Computed values

A Mn substitutional on Sc (14-fold site) in orthorhombic Mg5Sc3 [Cmmm] (1 of 12 replaced) was studied in HSE03, where its density of electronic states g(E) within roughly 0.4 eV on either side of the Fermi level equals 0.668 states/eV per atom, its spin polarization around the Fermi energy equals 0.33 % and its maximum site-projected spin moment equals 4.626 μB.
Within optB88-vdW, orthorhombic Sr3Pd6Sn3AsP2 [Fmm2] is found to have a density of electronic states g(E) within roughly 0.4 eV on either side of the Fermi level of 0.445 states/eV per atom.
A neutral missing Ag atom in tetragonal Ru6IrAg [P4/mmm] (32-atom host supercell) was studied in r²SCAN+rVV10, where its density of electronic states g(E) within roughly 0.4 eV on either side of the Fermi level equals 1.198 states/eV per atom.
Within DFT-LDA, tetragonal Ca2AgAl7 [P-4m2] is found to have a density of electronic states g(E) within roughly 0.4 eV on either side of the Fermi level of 0.276 states/eV per atom.
orthorhombic Eu2CoRu3Si4 [C222] was studied in DFT (PBEsol), where its density of electronic states g(E) within roughly 0.4 eV on either side of the Fermi level equals 1.690 states/eV per atom, its spin polarization around the Fermi energy equals 70.34 %, its G_VRH equals 76.96 GPa, its VRH Young's modulus equals 192.3 GPa, its maximum phonon frequency at Γ (simulation cell) equals 412.6 1/cm and its maximum site-projected spin moment equals 6.629 μB.
A Ge substitutional on In (site 3 of 5) in monoclinic In5Ga2As2Sb5 [Cm] (1 of 15 replaced) was studied in HSE06 hybrid DFT, where its density of electronic states g(E) within roughly 0.4 eV on either side of the Fermi level equals 0.094 states/eV per atom.
Within HSEsol, a F substitutional on N in Ti2ZnN MAX phase (1 of 8 replaced) is found to have a density of electronic states g(E) within roughly 0.4 eV on either side of the Fermi level of 0.363 states/eV per atom.
A Sb substitutional on Sn (site 2 of 2) in orthorhombic AgCu5Sn2 [Pmm2] (25% Sb doping) was studied in DFT (PBEsol), where its density of electronic states g(E) within roughly 0.4 eV on either side of the Fermi level equals 0.244 states/eV per atom.
rhombohedral Au6InBi5 [R32] was studied in r²SCAN+SOC, where its density of electronic states g(E) within roughly 0.4 eV on either side of the Fermi level equals 0.378 states/eV per atom.
Within SG4, Mo5Pt4 [I4/mmm] is found to have a density of electronic states g(E) within roughly 0.4 eV on either side of the Fermi level of 0.829 states/eV per atom.
Within HSE06 hybrid DFT, monoclinic Eu2Ca4Sn3Pb5 [C2] is found to have a density of electronic states g(E) within roughly 0.4 eV on either side of the Fermi level of 0.382 states/eV per atom, a spin polarization around the Fermi energy of 1.51 % and a maximum site-projected spin moment of 7.009 μB.
A neutral missing B atom in monoclinic Pt2Ni3B2 [C2/m] (35-atom host supercell) was studied in vdW-DF2, where its density of electronic states g(E) within roughly 0.4 eV on either side of the Fermi level equals 0.724 states/eV per atom.